Simulation summary

PrEu2TaO6 (P21/c) was studied in hybrid HSE06, at 300 K with vibrations, where its volume at 300 K with vibrations by HSE06 equals 14.99 Å³ per atom. CaPt3O6 (Cmmm) was studied in first-order quasi-harmonic phonons in HSE06 (with r²SCAN's k-mesh correction), where its volume at 300 K with vibrations by HSE06 equals 11.80 Å³ per atom and its share of the positive part of the expansion at 300 K that modes with a negative Grüneisen parameter cancel, by HSE06 equals 2 %.